Task: estimate the r²SCAN result for cobalt occupying ruthenium sites at a Σ7 (321)/[-111] symmetrical tilt boundary in RuAl with the CsCl structure (boundary loaded with 3.0 solute atoms per nm²) (remark: the functionals differ on the solute's moment).
Answer: magnetic moment at the Co solute site 1.25 Bohr magnetons

Q: What does r2SCAN + T-matrix and Boltzmann transport give for the W_Ge defect in rutile germanium(IV) oxide (q = +2, defect density 1×10²⁰ cm⁻³, without phonon-carrier scattering, orientational average) (remark: this method missed its lab check on dopants that give free carriers; the defect's scattering is probably a little low)?
A: The lattice thermal conductivity (T = 300 K, boundary mean free path Λb = 20 nm) is 12.5 W/m·K, the lattice thermal conductivity (T = 300 K, boundary mean free path Λb = 100 nm) is 20.2 W/m·K and the lattice thermal conductivity (T = 300 K, boundary mean free path Λb = 1000 nm) is 28.6 W/m·K.

Q: What does r²SCAN give for a Zn atom (bonded to 4 O; 3.96 Å from the defect) at an O vacancy holding one H (charge +1; as H on metal; the missing O was bonded to 1 Ga and 2 Zn; nearest metals Zn at 1.8 Å, Ga at 1.8 Å, Ga at 2.8 Å, Zn at 2.9 Å and Zn at 3.4 Å) in a-InGaZnO (In:Ga:Zn = 1:3:6) (remark: not checked against measurements; a learned potential made the glass; without the cell's charged background, about 0.2 eV higher per unit of positive charge; with the core hole its sign may differ)?
A: The initial-state Zn 1s core-level binding energy shift relative to the Zn average in the defect-free film is 0.39 eV and the defect-induced initial-state shift in the Zn 1s binding energy of the same atom is 0.04 eV.

Q: What does RPBE//r2SCAN+rVV10 give for the etch step (*CH2)SiF3 + HCl(g) → *CH3 + SiClF3(g) (HCl breaking the last Si-C back bond) on α-cristobalite SiO2(101) with 4.9 single silanols per nm² (1.63 nm² cell) (remark: not checked against measurements)?
A: The adsorption energy E_ads before reaction (negative = exothermic) is -0.16 eV, the overall reaction energy (isolated reactants to isolated products) is -0.79 eV, the reaction energy from separated reactants to adsorbed products is -0.72 eV and the desorption energy E_des of the volatile product is -0.08 eV.

Task: estimate the PBEsol ΔSCF on r2SCAN+rVV10 geometries result for a C atom (bonded to O and Mo, and to Ti of the surface) of intact adsorbed Mo(CO)6 on bare C54-TiSi2(001) (coverage 0.64 per nm²) (remark: its lab check passed, but had no case like this; the thin slab distorts; the surface is metastable, as it has a lower form; at best metastable, as a reacted form is lower).
Answer: C 1s core-level binding energy relative to EF (calibrated against one experimental peak) 285.67 eV

Task: estimate the HSE06 result for the N_O defect in hexagonal lanthanum sesquioxide (space group P-3m1) (spin-polarized, total moment 0 μB at charge state +7 and 1 μB at charge state +6, not the lowest-energy structure but a metastable one at charge state +6) (remark: it has rearranged away from the named sites; one charge is never the lowest (negative U); an unsure charge correction; the carrier changes its orbital on the way; such barriers missed their lab check, and real ones can be far lower).
Answer: Marcus-theory energy barrier to electron capture, initial charge +7 0.03 eV

Task: estimate the PBEsol result for the Σ3 (112)[1-10] symmetric tilt grain boundary in bcc W (pulled along its normal at 0 K with the lateral lattice held, 20-site bicrystal 2.7 Å across at its narrowest with boundaries 13 Å apart) (remark: not checked against measurements; too small to tell from the scatter between runs).
Answer: change of theoretical tensile strength versus perfect crystal, same pulling direction, smallest cell -5.0 %

Task: estimate the HSE06 on r2SCAN geometries result for an O atom (bonded to 1 In and 2 Ga; 2.88 Å from the defect) at an O vacancy (charge +2; the missing O was bonded to 1 In and 2 Ga; nearest metals Ga at 1.8 Å, In at 1.9 Å, Ga at 2.9 Å, Ga at 3.2 Å and In at 3.7 Å) in amorphous InGaO_x (In/Ga = 1/1) (remark: such values missed their lab check; a learned potential made the glass).
Answer: ¹⁷O NMR quadrupolar coupling parameter C_Q 5.79 MHz

Task: estimate the PBEsol ΔSCF on r2SCAN+rVV10 geometries result for a C atom (bonded to 3 H and Al; C-Al 1.97 Å) of intact adsorbed AlMe2Cl on clean (110)-oriented GaAs surface (adsorbed at a surface density of 0.74 × 10¹⁴ per cm²) (remark: its lab check passed, but had no case like this).
Answer: C 1s core ionization energy (relative to the vacuum level of the surface with no adsorbate, calibrated using one experimental peak) 288.20 eV

Task: estimate the LAK on r2SCAN geometries result for a Ga atom (neighbours O at 1.84, 1.89, 1.91 and 1.94 Å; nearest metal Zn at 2.98 Å; 4.87 Å from the defect) at an O vacancy (charge +1; the missing O was bonded to 2 Ga and 1 Zn; nearest metals Ga at 1.9 Å, Zn at 2.5 Å, Zn at 2.9 Å, Ga at 3.2 Å and Ga at 3.5 Å) in amorphous GaZnO_x (Ga/Zn = 2/1) (remark: a learned potential made the glass; this form is never the stable one in HSE06).
Answer: s-like net spin within the atom's PAW radius 0.003 electrons, p-electron spin moment of the atom within its PAW sphere 0.003 electrons and local d spin magnetization in the PAW sphere 0.001 electrons

Task: estimate the HSE06 result for a Si dangling bond (backed by three N) with Sb in place of the Si near the interface of Si3N4 on the polar faces of Al0.25Ga0.75N (5.1 Å into the amorphous Si3N4 from interface 2, the N face, (000-1), of Al0.25Ga0.75N against Si3N4) (remark: one site in one model).
Answer: M_tot (spin) for charge state +2 0.00 Bohr magnetons, closest-neighbor bond length of the Sb atom, to N, charge state +2 1.985 Å and IAO charge on the antimony atom (q = +2) 1.24 e

Q: What does r2SCAN+rVV10 give for a 4-atom Co cluster on the bare m-ZrO2(-111) surface (most favorable adsorption geometry found, cluster unreacted with the surface) (remark: this method missed its lab check; rests on an intact structure that is metastable against reacting with the surface)?
A: The −E_form per atom of the adsorbed cluster, relative to isolated adatoms (positive = stable) is 1.01 eV and the binding energy of one atom to the rest of the adsorbed cluster, relative to an isolated adatom (positive if bound) is 1.29 eV.